Computed values

amorphous Ga2O3, Ga atom (neighbours O at 1.87, 1.88 and 1.90 Å; nearest metal Ga at 2.99 Å; 3.79 Å from the defect) with the most spin in its sphere at an O vacancy holding one H (charge 0; as H on metal; the missing O was bonded to 3 Ga; nearest metals Ga at 2.0 Å, Ga at 2.1 Å, Ga at 2.1 Å, Ga at 3.0 Å and Ga at 3.2 Å)
functional: LAK on r²SCAN geometries
remark: not checked against measurements; a learned potential made the glass; the isotropic part lacks core polarization; this form is never the stable one in HSE06
isotropic ⁶⁹Ga hyperfine interaction A_iso: 3636 MHz
smallest-magnitude principal component of the ⁶⁹Ga HFC tensor: 3551 MHz
intermediate-magnitude principal value of the ⁶⁹Ga hyperfine tensor: 3552 MHz
largest-magnitude principal value of the ⁶⁹Ga hyperfine tensor: 3806 MHz

indium zinc oxide (amorphous, 1 In per 2 Zn), Zn atom (bonded to 4 O; 2.98 Å from the defect) at an O vacancy with two H 4.3 Å away (charge 0; as two H on metals; the missing O was bonded to 4 In; the metals nearest to the vacant site are In at 2.2 Å, In at 2.7 Å, In at 2.7 Å, In at 2.9 Å and Zn at 3.0 Å)
functional: DFT-r2SCAN
remark: not checked against measurements; a learned potential made the glass; includes a lasting rearrangement of the glass; with the core hole its sign may differ
Zn 1s binding energy shift in the initial-state approximation, relative to the Zn mean in the pristine film: -0.25 eV
Zn 1s binding energy shift in the initial-state approximation, relative to the same atom without the defect: -0.05 eV

Ge(110), with one H on each top Ge atom, after replacing 8.8 H per nm² by Br, reaction H(surface) + 1/2 Br2(g) → Br(surface) + 1/2 H2(g), 1.36 nm² cell
functional: r²SCAN+rVV10
remark: this method missed its lab check on metals; a rebuilt layer, which a real surface needn't reach
integral reaction energy at this coverage, averaged from zero coverage: -1.15 eV

HfSiO4 (I41/amd), Y on Hf's site next to interstitial H, charge +1, spin 1/2, about C1 symmetry, nucleus: O with 1 Si at 1.60 Å, 1 Hf at 2.17 Å and 1 Y at 2.33 Å, 2.55 Å from the atom with the most spin
functional: r²SCAN on HSE06 geometries
remark: in a test radical the isotropic part was over 25% off the all-electron value
Fermi contact hyperfine coupling a_iso of ¹⁷O: -4.99 MHz
¹⁷O dipolar hyperfine coupling T (A∥ = a_iso + 2T): -8.98 MHz

F on O's site in amorphous Ga-Zn oxide (Ga:Zn = 2:1), mean over sites
functional: HSE06 (relaxed in HSE06)
remark: a learned potential made the glass; not checked against measurements
(+1/−1) charge transition level below the CBM: -0.24 eV

B1 TaC, Ta-site Fe (Fe_Ta)
functional: DFT-r2SCAN
remark: not checked against measurements
isotropic elastic dipole (positive for lattice expansion): -3.4 eV

clean Si0.75Ge0.25(001)-(2×1) surface, pseudomorphically strained to Si (−1.0% strain), reaction N (adatom) + Si (top layer) → N (top layer) + Si (adatom) (an adatom's exchange into the top layer), periodic surface cell, 2.36 nm²
functional: RPBE//r²SCAN+rVV10
remark: not checked against measurements; may be too high, as neighbouring dimers tilt alike at a saddle; one random arrangement of the alloy
ΔE‡: 0.79 eV
reverse activation barrier, largest minimum-to-saddle rise: 0.27 eV

β-Si3N4 (P6_3/m, hexagonal), C–Ge complex (C_Si–Ge_Si), spin-polarized, total moment 0 μB at charge state 0 and 1 μB at charge state -1, not the lowest-energy structure but a metastable one at charge state 0
functional: r²SCAN + one-dimensional multiphonon theory with HSE06 coupling
remark: from an extrapolated curve; such values missed their lab check badly, and real capture can be far faster
electron trapping cross-section at 300 K, direct multiphonon mechanism, trap charge 0 before capture: 3.1e-15 cm²

Si0.5Ge0.5(100), with OH on each dimer's Si and H on its Ge, on alternate sides of the row, recoil ejection of Si(OH) from the surface, kick along the outward normal to the group Si(OH) as a whole, which has 2 Si-Ge and 1 Si-Si bonds to the surface and whose Si lies 2.13 Å below the highest atom, 1.22 nm² cell at 0 K, one trajectory after a recoil of 8.098 eV
functional: r²SCAN molecular dynamics
net spin moment inside the atomic spheres of the Si(OH) at 8.8 fs: 0.00 μB
net spin moment inside the atomic spheres of the Si(OH) at 19.3 fs: 0.00 μB
net spin moment inside the atomic spheres of the Si(OH) at 31.3 fs: 0.00 μB
net spin moment inside the atomic spheres of the Si(OH) at 46.3 fs: 0.01 μB
net spin moment inside the atomic spheres of the Si(OH) at 62.8 fs: 0.01 μB
net spin moment inside the atomic spheres of the Si(OH) at 80.8 fs: 0.11 μB

TaN (P-62m, hexagonal), Os hopping between interstitial positions
functional: DFT-r2SCAN
remark: not checked against measurements; may not be converged with the cell's size
transition-state solution energy of Os, highest saddle, vs. elemental bulk Os: 11.64 eV

BH3 adsorbed on Ru(10-15) with an B precoverage of 11.8 nm⁻², cell cross-section 1.35 nm^2
functional: RPBE//rev-vdW-DF2
remark: the same calculation in rev-vdW-DF2 missed its lab check on clean surfaces
adsorbate binding energy (negative = attractive): -2.12 eV
adsorption energy difference from the bare surface (positive if weaker): 0.14 eV

third intermediate in the aqueous cleavage of the Si-N bond of Si(NH2)2-NH in the ring Si(NH2)2NH(SiH2NH)3 (a cluster model of silicon nitride) by F⁻, 3 further explicit waters, etchant at 1 mol/L, associative path; at this point: adduct
functional: B3LYP-D4/C-PCM
Si–N distance to the leaving group: 2.064 Å
length of the new Si-F bond: 1.726 Å
entering group–reaction centre–leaving group bond angle: 179 deg

gallium zinc oxide (amorphous, 1 Ga per 1 Zn), O atom (bonded to 1 Ga and 2 Zn at 1.80 to 1.94 Å), pristine structure from quench run 6
functional: LAK on r²SCAN geometries
remark: such values missed their lab check; a learned potential made the glass; the sign means little, as η is near 1
¹⁷O QCC (C_Q): 3.63 MHz

bare Ir(111) substrate, ordered monolayer of the phosphonic acid C18H39O3P (R-PO(OH)2 → RPO3H* + ½ H2, R = octadecyl), Γ = 3.93 molecules nm⁻², 1/cell
functional: optB88-vdW on rev-vdW-DF2 geometries
remark: not checked against measurements; noisy by about 0.05 eV
work function of the bare surface: 5.77 eV

Co(CH2CHCH2)(CO)3* → Co(CO)3* + CH2CHCH2* over CoSi(100) terminated by Co and Si, N(CH3)2 precoverage 2.6 nm⁻², cell cross-section 1.56 nm^2
functional: optB88-vdW//rev-vdW-DF2
remark: the same calculation in rev-vdW-DF2 missed its lab check on clean surfaces' barriers; the path may rise further; only an estimate, as no saddle converged; further bonds break past the saddle
energy of the activated complex relative to the reactant in the gas phase: -1.13 eV

Sb_W substitutional defect in amorphous Ni55W45, arithmetic mean over sites
functional: DFT-r2SCAN
remark: not checked against measurements; a learned potential made the glass; only 1 site gave a value; sites were chosen for an easy hop of the host's atom
migration barrier into a neighboring W vacancy: 0.28 eV